When rhombohedral potassium lanthanum oxide KLaO2 in R-3m is calculated with r2SCAN, the Fröhlich coupling constant α for electrons is 3.32, the Eb (electron polaron) is 200 meV, the e⁻ polaron eff. mass is 1.8 m0 and the effective longitudinal optical phonon frequency is 57 meV. We ran r2SCAN on monoclinic CsNa2Cl3·2H2O in C2/c and found that its Fröhlich coupling constant α for electrons is 3.99, its Eb (electron polaron) is 109 meV, its e⁻ polaron eff. mass is 1.1 m0 and its effective longitudinal optical phonon frequency is 26 meV.